HSE06 ΔSCF on r2SCAN+rVV10 geometries gives a C atom (bonded to 3 H and N; one of 2 alike) of intact adsorbed 1,3-dimethylimidazol-2-ylidene on a-SiO2 (4.1 Si-CH3/nm²) (coverage = 0.69/nm2) (remark: not checked against measurements; one small patch, and a learned potential made the glass) a core-level C 1s binding-energy shift (relative to C bonded to 3 H and N in gaseous IMe) of -0.45 eV. ωB97X-D3(BJ) gives the TaF5···HN(CH3)2 reactant complex on the gas-phase protonolysis pathway to Ta(N(CH3)2)F4 + HF (2S+1 = 1) an entropy change from the isolated reactants at 298 K and 1 bar of -169.6 J/(mol K) and a Hirshfeld charge of the first reactant fragment of -0.30 e. ωB97X-D3(BJ) predicts that gaseous BF3⁺ (doublet, cation of: boron trifluoride) has a Hirshfeld charge of the boron atom of 0.63 e, a lowest net atomic charge on F from Hirshfeld population analysis of 0.00 e, a highest net charge on an individual fluorine atom from Hirshfeld population analysis of 0.18 e, a Hirshfeld spin density on B of 0.00, a minimum F atomic spin population (Hirshfeld) of 0.00 and a max. Hirshfeld spin on any one F atom of 0.50. r2SCAN-D4/SMD//B3LYP-D4 gives the aqueous cleavage of the Si-O bond of SiH2(OH)-OSiH3 (a cluster model of hydrogen silsesquioxane) by acid hydrolysis with H3O⁺ (1 M etchant, 3 more waters treated explicitly, associative channel) (remark: this method missed its lab check; the change with temperature is unreliable; probably too high, as the hydronium must stay beside the bond) a log10 of the reaction rate per bond in 1/s from the Eyring equation at 80 °C with 1 M etchant of -0.1 and a log10 of the reaction rate per bond in 1/s from the Eyring equation at 160 °C with 1 M etchant of 0.6.